Computed values

When the strontium nickel oxide Sr$_2$Ni$_3$O$_5$ (space group #65) is calculated with LDA (remark: doubtful: it includes the strain energy of another functional's geometry), the energy of formation is -1.91 eV/atom.
We ran r²SCAN+SOC on the niobium carbide Nb$_3$C$_2$ (space group #127) and found that its energy of formation is -0.29 eV/atom.
We ran r2SCAN on Ba$_2$Pd$_2$SeS$_3$ (space group #46) and found that its energy of formation is -1.43 eV/atom.
When the cobalt iron nitride CoFe$_3$N$_4$ (space group #7) is calculated with MACE-MPA-0 (machine-learned potential), the energy of formation is -0.03 eV/atom.
When Ca2LaSbO6 (space group P21/c) is calculated with MACE-MPA-0 (machine-learned potential), the energy of formation is -2.80 eV/atom.
When the Pd-Ag-Cu-In compound PdAg$_2$CuIn$_2$ (space group #156) is calculated with SOGGA, the energy of formation is -0.15 eV/atom.
We ran PBEsol on the Co-Pd-Al compound Co$_4$PdAl$_5$ (space group #123) and found that its energy of formation is -0.67 eV/atom.
When the cobalt ruthenium nickel silicide CoRu$_2$Ni$_3$Si$_6$ (space group #99) is calculated with r2SCAN, the energy of formation is -0.42 eV/atom.
When the Ti-Ir-Co-Cu compound TiIrCoCu (space group #216) is calculated with r²SCAN+rVV10 (remark: doubtful: it includes the strain energy of another functional's geometry), the energy of formation is -0.32 eV/atom.
When the Ni-Zn-Cu compound NiZn$_2$Cu$_5$ (space group #47) is calculated with LDA (remark: doubtful: it includes the strain energy of another functional's geometry), the energy of formation is -0.07 eV/atom.
When the Li-Nb-Rh-Tl compound LiNbRhTl (space group #216) is calculated with PET-OMat-S+D3(BJ) (machine-learned potential), the energy of formation is -0.20 eV/atom.
We ran r2SCAN on CdZn7S6Se2 (space group P3m1) and found that its energy of formation is -0.91 eV/atom.